DFT results

We ran rev-vdW-DF2 on CHCHCCCHCH adsorbed at the (011) face of IrSi with Si termination (axis convention b < a < c) and found that its shortest bond from adsorbate C to surface Si is 1.86 Å, its shortest bond from adsorbate C to surface Ir is 2.06 Å and its longest C-C bond length within the adsorbate is 1.49 Å. When F at an interstitial site in beta-gallium(III) oxide (C2/m, #12) (μi = μi(pure element) for every species) is calculated with HSE (remark: a lower state may be missing; the guest may have taken a host atom's site; not checked against measurements), the formation energy with Fermi level at valence band top (charge +3) is -2.83 eV, the formation energy with Fermi level at valence band top (charge +2) is -2.33 eV and the formation energy with Fermi level at valence band top (charge +1) is -1.29 eV. We ran vdW-DF2 on PH3(ads) on clean Ir(111) (not dissociated, surface concentration 0.98E14 cm-2) (remark: the same calculation in r2SCAN+rVV10 missed its lab check; at best metastable, as a reacted form is lower in r2SCAN+rVV10) and found that its adsorption energy (negative if bound) is -1.34 eV. When adsorbed N2O on rutile TiO2(110) after fluorination to 5.2 terminal plus 5.2 bridging F per nm² (not dissociated, surface concentration 0.87E14 cm-2) is calculated with r²SCAN+rVV10 (remark: the surface is metastable, as it has a lower form), the shortest nonbonded distance from adsorbate O to surface Ti is 3.72 Å, the largest change in N-O bond length on adsorption is 0.002 Å and the largest change in N-N bond length on adsorption is -0.002 Å. We ran ωB97X-D3(BJ) on the transition state of the gas-phase reaction Ru(C2H5)Cp(CO)2 + Si(OH)(NH2)3 → Ru(OSi(NH2)3)(C2H5)(CO)2 + CpH (singlet path; second reactant: a molecular model of a silanol on nitride; surface modeled: silicon nitride) (remark: another of the model's groups binds in the highest saddle, which may lie too low) and found that its Ru-C distance (breaking bond) is 2.62 Å, its Ru-C Mayer bond order (breaking bond) is 0.54, its H-O distance (breaking bond) is 1.26 Å, its H-O Mayer bond order (breaking bond) is 0.37, its Ru-O distance (forming bond) is 2.15 Å and its Ru-O Mayer bond order (forming bond) is 0.36. We ran ωB97M-V//r²SCAN+rVV10 on dicarbonyl(methylcyclopentadienyl)(nitrosyl)molybdenum adsorbed on amorphous SiO2 with 4.1 OH/nm² (1.45 nm² supercell) (remark: not checked against measurements; one patch of a glass that a learned potential made; the slab has a lower form) and found that its molecular adsorption energy (negative if bound) is -1.34 eV. We ran HSE06 on r²SCAN geometries on SiGe (F-43m) with Al on 6.25% of the Si sites (1.5×10²¹ cm⁻³) (ordered alloy, periodic array of neutral dopants, at the undoped r2SCAN lattice, no spin-orbit coupling) (remark: not checked against measurements) and found that its shift of the valence band edge on doping (aligned at the host's cores) is 0.171 eV, its spectral weight kept by the valence band edge is 96 %, its share of the valence band edge on Al is 3.2 %, its shift of the conduction band edge on doping (aligned at the host's cores) is 0.073 eV, its spectral weight kept by the conduction band edge is 99 % and its share of the conduction band edge on Al is 1.9 %. We ran PBEsol on rescaled r²SCAN geometries on diffusion of interstitial O in TiAlN2 (I41/amd, #141) (stable configuration: substitutional O on the N sublattice plus the ejected N atom) (remark: not checked against measurements; by separate channels that join only at a higher energy) and found that its migration barrier for diffusion within the (001) plane (without zero-point energy) is 2.47 eV and its migration barrier for diffusion within the (001) plane (with zero-point energy from r2SCAN) is 2.46 eV. When EtI adsorbed on TiN(111), with a full layer of O in the places of the next N, and H on one O in three (coverage 1.08 per nm², intact) is calculated with vdW-DF2 (remark: not checked against measurements; an idealized termination), the adsorption energy (negative if bound) is -0.51 eV. We ran HSE06 ΔSCF on an O atom (bonded to 2 Al at 1.84 to 1.89 Å and 1 Zn at 1.87 Å; 3.2 Å from the defect's centre; 0.3 Å into the amorphous Al2O3 from the interface) at C on O's site with added H (charge +3; 1.8 Å into the amorphous InGaZn4O7 from the interface) in a stack of a-Al2O3-coated a-InGaZn4O7 (remark: atoms' shifts narrowly missed their lab check; one small model of the interface; includes a wider rearrangement of the stack; a lower structure may be missing; includes this model's interface dipole) and found that its core-level O 1s binding-energy shift (relative to the mean line inside the amorphous InGaZn4O7 without the defect) is 0.55 eV. When the reaction Ni(CH3NC(CH3)NCH2)(Me-amd)* → Ni(Me-amd)* + CH3NC(CH3)NCH2* on Ni/Si-terminated NiSi(111) (Me-amd: N,N'-dimethylacetamidinate) is calculated with RPBE//rev-vdW-DF2 (remark: this method puts whole depositions too far uphill), the reaction energy (each species adsorbed separately) is -0.57 eV. We ran r²SCAN+rVV10 on a free-standing (-111) slab of monoclinic (P21/c) Hf0.5Zr0.5O2 with 8 cation layers (interleaved Hf and Zr planes, each face modified by 4 replacement(s) of one O with 2 F per 44 Å² cell) (remark: not checked against measurements) and found that its spacing between cation layers 1 and 2 (counted from the face with the higher vacuum level) is 3.271 Å, its spacing between cation layers 2 and 3 (counted from the face with the higher vacuum level) is 3.144 Å, its spacing between cation layers 3 and 4 (counted from the face with the higher vacuum level) is 3.149 Å, its spacing between cation layers 4 and 5 (counted from the face with the higher vacuum level) is 3.147 Å, its spacing between cation layers 5 and 6 (counted from the face with the higher vacuum level) is 3.151 Å and its spacing between cation layers 6 and 7 (counted from the face with the higher vacuum level) is 3.151 Å. When W(110) slab with adsorbed atomic O is calculated with rev-vdW-DF2, the net Bader charge on the adsorbate is -1.12 e, the work function change on adsorption (one adsorbate per 1.14 nm²) is 0.02 eV and the highest harmonic wavenumber of the adsorbate is 505 cm-1. We ran r²SCAN on r²SCAN+rVV10 geometries on a surface O atom (bonded to 2 H and Zr; donating an H bond to S; 0.5 Å above the adsorbate-free surface's top heavy atom) beside reacted MeSH (split into CH3S (on Zr) and H (on O)) on hydroxylated monoclinic ZrO2(-111), with 4.5 bridging OH per nm² (coverage 0.75 per nm²) (remark: other products may be lower) and found that its Bader charge of O (ground state) is -1.31 e and its Bader charge of O (with the core hole, counting its charge) is -0.84 e. When the reaction AlMe2(OiPr) → AlMe(OiPr)* + Me* (AlMe2(OiPr) = isopropoxodimethylaluminium) at a full inhibitor layer of (dimethylamino)trimethylsilane (bound by SiMe3(NMe2) → SiC5H14N* + ½ H2; 1.9 per nm²) on clean Ru(0001) surface (1.57 nm² supercell) is calculated with rev-vdW-DF2//r²SCAN+rVV10 (remark: not checked against measurements; the inhibitors move aside, over an unknown barrier), the reaction energy (from the separated reactants to the adsorbed products) is -1.07 eV. When a C atom (in C3H9Si; bonded to 3 H and Si, and to Ti of the surface) of reacted SiMe3Cl (split into C3H9Si (on Si and Ti) and Cl (on Ti)) on pristine (001) facet of C54-type TiSi2 (θ = 0.64 nm⁻²) is calculated with r²SCAN ΔSCF on r²SCAN+rVV10 geometries (remark: its lab check passed, but had no case like this; the thin slab distorts; the surface is metastable, as it has a lower form; other products may be lower), the core-level C 1s binding energy (from the Fermi level, calibrated to one measured line) is 284.58 eV. When the aqueous equilibrium [Ti(OH)(H2O)5]³⁺ ⇌ [TiO(H2O)5]²⁺ + H⁺ is calculated with r²SCAN-D4/SMD//B3LYP-D4 with 12 explicit outer waters (remark: the same calculation in ωB97M-V/SMD missed its lab check; the method's mean absolute error on like measurements is 2.6 log units), the pKa at 25 °C is -1.8. When one Pd atom on free-standing monolayer 1H-WSe2 with one W vacancy (at the transition state for passing through) is calculated with r²SCAN+rVV10, the height above the sheet's mid-plane is 0.00 Å, the Bader charge of Pd is 0.15 e, the Hirshfeld moment of Pd is 0.00 μB, the net spin moment is 0 μB, the shortest Pd-Se distance is 2.44 Å and the shortest Pd-W distance is 2.86 Å. When an H atom (neighbours Ga at 1.61 Å (which has 3 O), Zn at 1.72 Å (3 O); nearest O at 2.68 and 2.80 Å) at an O vacancy holding two H (charge 0; as two H on metals; the missing O was bonded to 1 In, 1 Ga and 1 Zn; nearest metals Zn at 1.9 Å, Ga at 1.9 Å, In at 2.3 Å, Zn at 3.4 Å and Zn at 3.5 Å) in amorphous In-Ga-Zn oxide (In:Ga:Zn = 5:1:6) is calculated with r²SCAN (remark: such values missed their lab check, which had only other elements; a learned potential made the glass), the quadrupole coupling C_Q of ²H is 0.084 MHz and the field-gradient asymmetry η is 0.19. We ran binary-encounter-Bethe (BEB) theory on Hartree-Fock orbitals with an ωB97M-V threshold on gaseous RhCp(C2H4)2 (name: (cyclopentadienyl)bis(ethylene)rhodium) (remark: not checked against measurements; Hartree-Fock's electronic state may differ from DFT's) and found that its total electron-impact ionization cross section at 50 eV is 25.2 Å², its total electron-impact ionization cross section at 70 eV is 26.7 Å², its total electron-impact ionization cross section at 100 eV is 26.1 Å², its total electron-impact ionization cross section at 200 eV is 20.9 Å², its total electron-impact ionization cross section at 500 eV is 12.3 Å² and its total electron-impact ionization cross section at 1000 eV is 7.50 Å². We ran r²SCAN+rVV10 on a free-standing (201) slab of antipolar orthorhombic (Pbca) HfO2 with 5 cation layers (indexing cell: 10.0 × 5.2 × 5.0 Å, adsorbates: none) (remark: this method missed its lab check; it may have no barrier to the lower form; only metastable) and found that its change from the bulk in the spacing between cation layers 1 and 2 (counted from the face with the higher vacuum level) is -23.0 %, its change from the bulk in the spacing between cation layers 2 and 3 (counted from the face with the higher vacuum level) is 13.5 %, its change from the bulk in the spacing between cation layers 3 and 4 (counted from the face with the higher vacuum level) is -2.6 % and its change from the bulk in the spacing between cation layers 4 and 5 (counted from the face with the higher vacuum level) is -5.4 %. We ran ωB97M-V//ωB97X-D3(BJ) on gaseous TaCl4(OSiMe3) (name: tetrachloro(trimethylsiloxo)tantalum) and found that its Cl 3p share of the orbital emptied by vertical ionization is 99 % and its root-mean-square radius of the orbital emptied by vertical ionization is 2.4 Å. We ran ωB97M-V//ωB97X-D3(BJ) on dissociative electron ionisation of an isolated GeCl2(PH3) molecule into GeCl2⁺, neutral PH3 and 2 outgoing electrons (remark: not checked against measurements) and found that its thermochemical threshold energy at 0 K is 10.47 eV. When an In atom (bonded to 6 O; 3.09 Å from the defect) at interstitial H (charge -1; as H on metal; nearest metals In at 1.8 Å, In at 2.7 Å, In at 2.7 Å, In at 3.1 Å and In at 3.1 Å) in amorphous In-Ga-Zn oxide (In:Ga:Zn = 10:1:1) is calculated with r²SCAN (remark: not checked against measurements; a learned potential made the glass; usually not the lowest form at this charge; without the cell's charged background, about 0.2 eV higher per unit of positive charge; with the core hole its sign may differ), the initial-state In 1s binding-energy shift (relative to its element's mean in the defect-free film) is 0.52 eV and the initial-state In 1s binding-energy shift (relative to the same atom without the defect) is -0.01 eV. When initially bare bixbyite In2O3(111), after replacing 3.4 O per nm² by 2 F each (1.78 nm² cell) is calculated with HSE06//r²SCAN+rVV10 (remark: a rebuilt layer, which a real surface needn't reach), the highest occupied level of the slab (relative to vacuum) is -7.83 eV and the lowest unoccupied level of the slab (relative to vacuum) is -5.40 eV. When an As substitutional on In in indium gallium zinc oxide (ZnInGaO4) (R3m, #160) (ordered cell, defect charge +2, defect density 1e20 cm⁻³, scattering by free carriers not included) is calculated with r²SCAN + T-matrix and Boltzmann transport (remark: this method missed its lab check on dopants that give free carriers; the defect's scattering is probably a little low; the real, disordered material conducts heat much less well), the mean phonon-defect scattering rate (0.5 THz) is 0.019 ns⁻¹, the mean phonon-defect scattering rate (1 THz) is 0.25 ns⁻¹, the mean phonon-defect scattering rate (1.5 THz) is 1.3 ns⁻¹, the mean phonon-defect scattering rate (2 THz) is 4.0 ns⁻¹, the mean phonon-defect scattering rate (3 THz) is 54 ns⁻¹ and the mean phonon-defect scattering rate (4 THz) is 89 ns⁻¹. When the loss of one H atom from adsorbed Rh(C2H5)(CO)2 to the Rh(111) surface, leaving Rh(C2H4)(CO)2* and H* is calculated with RPBE//rev-vdW-DF2 (remark: further bonds break past the saddle), the activation barrier from the adsorbed reactant is 0.30 eV. We ran B2GP-PLYP-D3(BJ)//ωB97X-D3(BJ) on gaseous HfF2(NH3) (name: amminedifluorohafnium) (remark: not checked against measurements; the spin-orbit correction may lower a closed shell slightly too much) and found that its vertical ionization energy is 6.34 eV, its adiabatic ionization energy is 5.96 eV, its vertical electron affinity is 0.16 eV and its adiabatic electron affinity (the anion is in loosely held pieces) is 0.13 eV. We ran HSE on vacant O site near the boundary between non-crystalline HfO2 and non-crystalline InGa3Zn2O8 (distance to interface 1 = 4.1 Å, in a-InGa3Zn2O8, nearest neighbors 1 × Ga, 2 × In) (remark: one site in one model; a metastable level; the glass itself may hold the carrier; this method missed its lab check) and found that its transition level above valence band of amorphous InGa3Zn2O8 (+1/0) is 2.75 eV, its transition level below conduction band of amorphous InGa3Zn2O8 (+1/0) is 0.11 eV, its transition level above valence band of amorphous HfO2 (+1/0) is 2.31 eV and its transition level below conduction band of amorphous HfO2 (+1/0) is 3.25 eV. We ran HSE on the complex formed by an Y substitutional on Al and a missing Al atom in w-aluminum nitride (ground-state structure at each charge state q) (remark: not checked against measurements) and found that its change in formation energy at a hydrostatic volume change of -1.5% (charge -2, Fermi level at the valence band top) is 264 meV, its change in formation energy at a hydrostatic volume change of +1.5% (charge -2, Fermi level at the valence band top) is -277 meV, its change in formation energy at -2% biaxial strain in the (001) plane (charge -2, Fermi level at the valence band top) is 1046 meV, its change in formation energy at +2% biaxial strain in the (001) plane (charge -2, Fermi level at the valence band top) is -1271 meV, its change in formation energy at -1% strain under uniaxial stress along [100] in the most favourable orientation (charge -2, Fermi level at the valence band top) is 203 meV and its change in formation energy at +1% strain under uniaxial stress along [100] in the most favourable orientation (charge -2, Fermi level at the valence band top) is -226 meV. We ran B3LYP-D4/C-PCM with no outer waters on C5H5N in water (singlet; ligand, in any protonation state: pyridine) and found that its zero-point energy is 232.2 kJ/mol. We ran r²SCAN on silicon substituting for aluminum at the Σ9 (221)[1-10] symmetric tilt grain boundary in CsCl-type NiAl (solute coverage of one atom per 0.74 nm²) (remark: not checked against measurements) and found that its segregation energy from a substitutional site in bulk NiAl (negative if bound) (most stable site) is -0.42 eV.